First-principles data

A complex of Y on the Al site and Ti on the Al site (Y_Al–Ti_Al) in wurtzite AlN in P6_3mc (charge -1, spin 1, about Cs symmetry, nucleus: Ti with 5 N at 2.04 to 2.69 Å, part of the defect and with the most spin) was studied in PBEsol on HSE06 geometries (remark: not checked against measurements), where its ⁴⁷Ti quadrupolar coupling constant equals 5.06 MHz.

Within optB88-vdW//rev-vdW-DF2, the reaction Al(CH3)3* + Ti(CH3)Cl3* → Al(CH3)3Cl* + Ti(CH3)Cl2* on the Al-terminated Al3Ti(110) surface (remark: this method puts whole depositions too far uphill) is found to have a reaction energy E_rxn, non-interacting separate adsorbates of 0.53 eV.

Within RPBE on r2SCAN geometries, Sb diffusion via vacancies in RhAl in Pm-3m (substitutional on the Al site, paired with V_Al) (remark: the same calculation in r2SCAN missed its lab check; an upper bound) is found to have an activation energy for diffusion with a frozen-in vacancy concentration of 1.42 eV.

Within RPBE on r2SCAN geometries, Ir migration by the vacancy mechanism in MoSi2 in I4/mmm (starting from Ir on Si's site and a vacancy of Si, whose lowest pair has Ir moved to Mo's site) (remark: not checked against measurements; may not be converged with the cell's size; the host rearranges differently round the pair and the lone vacancy) is found to have a solute–vacancy binding energy (positive = attractive) of 1.11 eV.

C on the O site (C_O) in monoclinic ZrO2 in P2_1/c (O sublattice position coordinated by 4 Zr atoms, mean separation 2.21 Å, total spin magnetization 1 μB (charge state -1), 0 μB (charge state -2)) was studied in HSE06 hybrid DFT (remark: one charge is never the lowest (negative U); such values missed their lab check), where its emission FWHM at 0 K for electron capture in charge state -1 equals 0.52 eV.

A Mo atom (bonded to 6 F) of intact adsorbed MoF6 on pristine CoSi2(111) terminated by a complete Si–Co–Si triple layer (adsorbate coverage of 0.91 per nm²) was studied in r2SCAN ΔSCF on r2SCAN+rVV10 geometries (remark: its lab check passed, but had no case like this; partly dissociated, with a bond stretched by over 18%; its calibration, in a metal, may not carry over; at best metastable, as a reacted form is lower; about the mean of a spin-split line; less sure for a transition metal in a compound), where its Mo 3d5/2 BE (vs. EF, one-point calibration to experiment) equals 229.25 eV.

interstitial O at the Σ3 (111)[1-10] symmetric tilt grain boundary in CsCl-type NiAl (one solute atom per 0.57 nm²) was studied in DFT (PBEsol) (remark: not checked against measurements; the fracture surfaces are metastable), where its change in ideal work of separation per segregant atom, Rice-Wang thermodynamic model, segregant remaining at its as-fractured site (negative if embrittling) equals -1.10 eV.

Within PBEsol ΔSCF on r2SCAN+rVV10 geometries, an O atom (bonded to 3 Si of the surface) of adsorbed atomic O on bare 4H-SiC(11-20) (coverage 0.93 per nm²) (remark: not checked against measurements; a bond of the surface opens) is found to have an O 1s CLS relative to O coordinated to 2 H in an isolated H2O molecule of -2.07 eV.

Pd substituting for one Al atom at a depth of 4.0 Å in Al-terminated Al3Ta(110) was studied in r2SCAN+rVV10 on rescaled rev-vdW-DF2 geometries (remark: the same calculation in rev-vdW-DF2 missed its lab check on pure metals), where its E_sub (Pd replacing Al, solid Pd and Al as references) equals 0.57 eV.

Within PBEsol + Kubo-Greenwood, a random distribution of Zr on the Ta sublattice of Ta in Im-3m (N_defects/N_sites = 12.0/100, static ions, directional average) (remark: spin-orbit coupling, which is left out, would probably raise it) is found to have a residual electrical resistivity of 10.5 μΩ cm and a residual electrical resistivity normalized by defect concentration of 0.88 μΩ cm per % of sites.

PtSSe on SnS2 with the Se plane at the interface (Se-Pt-S upward), sliding from AbC AbC to AbC BcA stacking (anion positions in capital letters, lowest plane first, strained to remove the lattice mismatch) was studied in r2SCAN+rVV10 (remark: not checked against measurements), where its in-plane lattice constant equals 3.630 Å, its biaxial strain in the SnS2 layer equals -0.69 %, its in-plane biaxial strain of the PtSSe (Se-Pt-S, bottom to top) layer equals 0.65 %, its magnitude of the electrostatic potential step across a lone PtSSe layer on this lattice equals 0.736 V, its change in the vacuum-to-vacuum electric potential difference, top minus bottom equals 82.0 mV and its half the magnitude of the change in 2D out-of-plane polarization on switching equals 0.363 pC/m.

Within optB88-vdW//rev-vdW-DF2, the reaction Zr(CH3)CpCl2* + H* → ZrCpCl2* + CH4* on Al-terminated D023-ZrAl3(110) (remark: this method puts whole depositions too far uphill) is found to have a reaction energy E_rxn, non-interacting separate adsorbates of -0.59 eV.

Within r2SCAN meta-GGA, the polar Pca2₁ phase of ZrO2 with 6.25 cat.% La and 3.12 cat.% W (unstressed, one Zr29La2WO64 SQS, uniform polarization inversion, polar → tetragonal → reversed polar) (remark: not checked against measurements) is found to have a switching barrier Eb of 21.5 meV per formula unit, an energy of the switched state referenced to the as-built state, dopants staying on the same sites of -9.7 meV per formula unit and a half of the polarisation reversal 2P_s along the c-axis of 44.7 μC/cm2.

Within r2SCAN with HSE06 band edges + a hydrogenic model with r2SCAN's band mass, Si on As's site in Ga7AlAs8 in F-43m (an ordered alloy, on the 16e site with 4 Ga neighbours at a mean 2.46 Å) (remark: spin-orbit coupling matters here, and is left out; this method missed its lab check) is found to have an acceptor ionization energy (0/-) of 0.04 eV and a trap depth Ec − Et (0/-) of 1.45 eV.

An O atom (bonded to 2 Ga and 2 Zn; 2.63 Å from the defect) at an O vacancy holding one H (charge -1; as H on metal; the missing O was bonded to 2 Ga and 2 Zn; nearest metals Ga at 1.7 Å, Zn at 2.1 Å, Ga at 2.3 Å, Zn at 2.4 Å and Zn at 2.8 Å) in amorphous GaZnO_x (Ga/Zn = 1/1) was studied in LAK on r2SCAN geometries (remark: such values missed their lab check; a learned potential made the glass; it may ionize in a larger cell; metals trap two of the electrons), where its C_Q(¹⁷O) equals 2.11 MHz.

Within BEEF-vdW on rev-vdW-DF2 geometries, an ordered monolayer of the carboxylic acid C9H18O2 (R-COOH → RCOO* + ½ H2, R = octyl) on bare Pd(111) surface (4.36 molecules/nm², 2 per cell) (remark: this kind of calculation missed its lab check; r2SCAN+rVV10's magnetism here may be an artefact; such changes were mostly too negative) is found to have a change in work function after coating (Δφ) of -1.00 eV.

Within r2SCAN+rVV10, one N2 molecule in amorphous SiO_x network with stoichiometry x = 1.75 (represented by Si40O70) (at the minimum-energy site of one simulation cell, centre 3.4 Å from the closest atom of the guest-free glass, closest contact N···O = 3.31 Å) (remark: not checked against measurements; the glass is a bond-switching model) is found to have an energy of solution from the gas phase (negative if energetically favourable) of -0.31 eV and a zero-point vibrational energy (ZPVE) correction to the solution energy of 0.01 eV.

gaseous Rh(Me-amd)(C2H4)2 (name: (N,N'-dimethylacetamidinato)bis(ethylene)rhodium) was studied in G0W0@ωB97X-D3(BJ)//ωB97X-D3(BJ) (remark: not checked against measurements), where its BE of occupied level 19 (levels counted from the highest, degeneracies grouped) equals 16.1 eV, its BE of occupied level 20 (levels counted from the highest, degeneracies grouped) equals 16.1 eV, its BE of occupied level 21 (levels counted from the highest, degeneracies grouped) equals 16.2 eV, its BE of occupied level 22 (levels counted from the highest, degeneracies grouped) equals 17.2 eV, its BE of occupied level 23 (levels counted from the highest, degeneracies grouped) equals 18.8 eV and its BE of occupied level 24 (levels counted from the highest, degeneracies grouped) equals 19.2 eV.

Within r2SCAN meta-GGA, V_Ge near the interface of a pseudomorphic Si0.5Ge0.5 epilayer on Si(001) (7.7 Å inside the Si0.5Ge0.5 at interface 1, a site bonded to 3 Ge and 1 Si, Fermi level at Si0.5Ge0.5 VBM, with Ge as reservoir) (remark: one site in one model; a nearby site is lower; a lower state of another sort isn't counted; not checked against measurements) is found to have a formation energy of the defect with charge q = 0 of 2.79 eV and a formation energy of the defect with charge q = -1 of 2.89 eV.

Within r2SCAN meta-GGA, a complex of Sb at a substitutional site and In at a substitutional site (Sb_Ge–In_Ge) in alpha-Ge (at the measured lattice, charge 0, atom: Sb with 3 Ge at 2.60 Å and 1 In at 2.74 Å, part of the defect) is found to have a ground-state Bader charge of Sb of -0.12 e.

Within HSE06 hybrid DFT, C on Al's site next to Zn on Al's site in α-Al2O3 in R-3c (in its lowest form at each charge) (remark: the supercell may bias an open shell's anisotropy; not checked against measurements) is found to have a strain derivative of the defect formation energy, dE_f/dε, for biaxial tension in the (001) plane, q = +1, EF at the VBM of 2 meV/%, a strain sensitivity of the defect formation energy under [100] uniaxial tensile stress, signed minimum over orientations (q = +1, Fermi level at VBM) of -13 meV/% and a max. dE_f/dε over orientations (uniaxial stress ∥ [100], tensile ε > 0, q = +1, EF = E_VBM) of 13 meV/%.

Within r2SCAN molecular dynamics, the recoil ejection of N from the surface of GaN(0001), with H on three in four of the top Ga atoms (N sitting 2.31 Å below the top atom, 4-fold coordinated to substrate Ga, one run after a 11.93 eV kick straight out along the normal, lateral cell area 1.05 nm², 0 K) is found to have a kinetic energy of the nitrogen atom's motion normal to the surface at 50.73 fs into the trajectory of 0.85 eV, a kinetic energy of the nitrogen atom's motion normal to the surface at 67.12 fs into the trajectory of 0.54 eV and a kinetic energy of the nitrogen atom's motion normal to the surface at 87.45 fs into the trajectory of 0.36 eV.

Within r2SCAN+rVV10, 6-atom Sn cluster on a free-standing MoS2 monolayer with 1/16 of the top-layer S atoms removed (most stable configuration found, no reaction with the surface) (remark: this method missed its lab check) is found to have an Eb/n relative to isolated gas-phase atoms (positive = bound) of 3.03 eV.

the antipolar Pbca phase of HfO2 with Y substituted on 12.5% of the cation sites and 3.12% of the O sites vacant for charge compensation (epitaxially strained to the (001) plane of the polar phase at +2% biaxial strain, in its own lowest-energy orientation, single Hf28Y4O62 SQS) was studied in r2SCAN+rVV10, where its effective coordination number of Y equals 6.6, its mean bond length around Y equals 2.292 Å, its effective coordination number of Hf equals 6.6, its mean bond length around Hf equals 2.136 Å, its effective coordination number of O equals 3.4 and its mean bond length around O equals 2.147 Å.